First-principles data

## structural model 3 of SiO₂ on (001)-oriented Si, Si atom (bonded to 4 O at 1.60 to 1.65 Å; 4.8 Å from the defect's centre; 3.0 Å into the amorphous SiO2 from the interface) at interstitial H (charge +1; 4.8 Å into the amorphous SiO2 from the interface) in a stack
r²SCAN ΔSCF on HSE06 geometries results
remark: atoms' shifts narrowly missed their lab check; one small model of the interface; the frozen core made Si's shifts 12% too large in test molecules
Si 2p core-level shift (CLS) referenced to the same atom in the defect-free cell: 0.70 eV